Calculated properties

Calculations on SrSnO3/PbHfO3 (substrate: LaInO3(001)) with a dielectric-dependent hybrid with spin–orbit coupling yield a valence band discontinuity ΔEv (positive if higher in SrSnO3) of -1.371 eV, a theoretical energy gap of SrSnO3 of 3.935 eV and a theoretical energy gap of PbHfO3 of 3.333 eV. With a dielectric-dependent hybrid with spin–orbit coupling, we obtain for β-(AlxGa1−x)2O3 (x = 0.25)/β-AlxIn1−xGaO3 (x = 0.75) (substrate: β-Al0.75Ga1.25O3(010)) (remark: this method failed a lab check: barrier for holes) a valence band discontinuity ΔEv (positive if higher in β-Al0.5Ga1.5O3) of 0.004 eV. Calculations on KTaO3/AgTa0.75Sb0.25O3 on AgTa0.75Sb0.25O3(001) with a dielectric-dependent hybrid with spin–orbit coupling yield a valence band discontinuity ΔEv (positive if higher in KTaO3) of -0.634 eV, a theoretical energy gap of KTaO3 of 3.835 eV and a theoretical energy gap of AgTa0.75Sb0.25O3 of 3.490 eV. With a dielectric-dependent hybrid with spin–orbit coupling, we obtain for BaxPb1−xSnO3 (x = 0.5)/LaLuO3 (substrate: BaSnO3(001)) a valence band discontinuity ΔEv (positive if higher in Ba0.5Pb0.5SnO3) of -0.393 eV, a theoretical energy gap of Ba0.5Pb0.5SnO3 of 2.958 eV and a theoretical energy gap of LaLuO3 of 6.608 eV. With a dielectric-dependent hybrid with spin–orbit coupling, we obtain for BiScO3/KTaO3 (substrate: KTaO3(001)) a valence band discontinuity ΔEv (positive if higher in BiScO3) of 0.837 eV, a theoretical energy gap of BiScO3 of 3.525 eV and a theoretical energy gap of KTaO3 of 3.775 eV. With a dielectric-dependent hybrid with spin–orbit coupling, we obtain for NaTaxNb1−xO3 (x = 0.25)/LaAlxSc1−xO3 (x = 0.5) (substrate: NaTa0.25Nb0.75O3(001)) a valence band discontinuity ΔEv (positive if higher in NaTa0.25Nb0.75O3) of -0.066 eV, a theoretical energy gap of NaTa0.25Nb0.75O3 of 3.685 eV and a theoretical energy gap of LaAl0.5Sc0.5O3 of 6.532 eV. With a dielectric-dependent hybrid with spin–orbit coupling, we obtain for YScO3/KTa0.75Nb0.25O3 on SrTiO3(001) a valence band discontinuity ΔEv (positive if higher in YScO3) of 0.015 eV, a theoretical energy gap of YScO3 of 6.835 eV and a theoretical energy gap of KTa0.75Nb0.25O3 of 3.551 eV. Calculations on β-AlInxGa1−xO3 (x = 0.25)/β-Ga2O3 (substrate: β-Al0.5Ga1.5O3(001)) with a dielectric-dependent hybrid with spin–orbit coupling (remark: this method failed a lab check: barrier for holes) yield a valence band discontinuity ΔEv (positive if higher in β-AlIn0.25Ga0.75O3) of -0.120 eV. With HSE06 with spin–orbit coupling, we obtain for GaSb/CdS0.0625Se0.9375 on GaSb(110) a valence band discontinuity ΔEv (positive if higher in GaSb) of 1.503 eV, a theoretical energy gap of GaSb of 0.593 eV and a theoretical energy gap of CdS0.0625Se0.9375 of 1.408 eV. With a dielectric-dependent hybrid with spin–orbit coupling, we obtain for LaxY1−xScO3 (x = 0.5)/LaGaO3 (substrate: La0.5Y0.5ScO3(001)) a valence band discontinuity ΔEv (positive if higher in La0.5Y0.5ScO3) of -0.027 eV, a theoretical energy gap of La0.5Y0.5ScO3 of 6.313 eV and a theoretical energy gap of LaGaO3 of 5.439 eV. With a dielectric-dependent hybrid with spin–orbit coupling, we obtain for LaGaO3/NaNbO3 on LaGaO3(001) a valence band discontinuity ΔEv (positive if higher in LaGaO3) of 0.019 eV, a theoretical energy gap of LaGaO3 of 5.822 eV and a theoretical energy gap of NaNbO3 of 3.519 eV. Calculations on InAs/Hg0.4375Zn0.125Mg0.4375Se on InAs(110) with HSE06 with spin–orbit coupling yield a valence band discontinuity ΔEv (positive if higher in InAs) of 0.705 eV, a theoretical energy gap of InAs of 0.300 eV and a theoretical energy gap of Hg0.4375Zn0.125Mg0.4375Se of 1.335 eV. Calculations on LaScO3/KNbxSb1−xO3 (x = 0.75) (substrate: LaScO3(001)) with a dielectric-dependent hybrid with spin–orbit coupling yield a valence band discontinuity ΔEv (positive if higher in LaScO3) of 0.091 eV, a theoretical energy gap of LaScO3 of 6.168 eV and a theoretical energy gap of KNb0.75Sb0.25O3 of 3.056 eV. With a dielectric-dependent hybrid with spin–orbit coupling, we obtain for Ba0.5Sr0.5Zr0.5Sn0.5O3/Ba0.5Pb0.5Zr0.5Hf0.5O3 (substrate: Ba0.5Pb0.5Zr0.5Hf0.5O3(001)) a valence band discontinuity ΔEv (positive if higher in Ba0.5Sr0.5Zr0.5Sn0.5O3) of -0.867 eV, a theoretical energy gap of Ba0.5Sr0.5Zr0.5Sn0.5O3 of 6.456 eV and a theoretical energy gap of Ba0.5Pb0.5Zr0.5Hf0.5O3 of 4.440 eV. Calculations on LaxY1−xScO3 (x = 0.5)/YxBi1−xScO3 (x = 0.5) (substrate: SrTiO3(001)) with a dielectric-dependent hybrid with spin–orbit coupling yield a valence band discontinuity ΔEv (positive if higher in La0.5Y0.5ScO3) of -0.922 eV, a theoretical energy gap of La0.5Y0.5ScO3 of 6.366 eV and a theoretical energy gap of Y0.5Bi0.5ScO3 of 4.160 eV. Calculations on β-(AlxGa1−x)2O3 (x = 0.75)/β-(AlxGa1−x)2O3 (x = 0.625) (substrate: β-Al1.25Ga0.75O3(001)) with a dielectric-dependent hybrid with spin–orbit coupling (remark: this method failed a lab check: barrier for holes) yield a valence band discontinuity ΔEv (positive if higher in β-Al1.5Ga0.5O3) of -0.087 eV.